α-cristobalite SiO2(101) surface with 4.9 single silanol groups per nm², band of the bend of OH bonded to Si (mixed with the motion of the slab's own bonds; Si-O stretch of OH bonded to Si; the lower in wavenumber of 2 such; 2 modes per cell) at the reacting site after the step O-H* + HfCl4 → O-HfCl3* + HCl, cell area 1.6 nm²; r2SCAN+rVV10 (remark: such values missed their lab check in r2SCAN+rVV10; the product may have lower forms; less sure, as it couples to atoms that were held); lowest harmonic frequency in the band 858 cm^-1; ω_harm (highest mode of the band) 875 cm^-1; ω_harm for an E-field along the surface normal 874 cm^-1; IR frequency in the harmonic approximation, with the E-field along the surface 861 cm^-1